Computed values

amorphous WO3 with 4.1 OH per nm² (a model of tungsten's native oxide) versus methylated amorphous SiO2 (a model of SiOCH), with 2.8 Si-CH3 and 1.4 OH per nm², initial uptake of bis(ethylcyclopentadienyl)ruthenium after the inhibitor butylphosphonic acid (100 Pa; a layer with a one-molecule gap in each cell wherever it stays, which leaves SiOCH with none), precursor at 10 Pa by transition-state theory on HSE06-D3(BJ)//r2SCAN+rVV10 (no better than guessing on published processes) (remark: r2SCAN+rVV10 missed its lab check on sticking probabilities; first steps on ideal surfaces, not a film's selectivity; one patch of a glass that a learned potential made; the slab may have a lower form; this approach missed its lab check on selectivity; uptake on SiOCH may be too high; uptake on oxidised W is rough) => log10 of the uptake rate on oxidised W over that on SiOCH at 250 °C 11.2, log10 of the uptake rate on oxidised W over that on SiOCH at 350 °C 8.9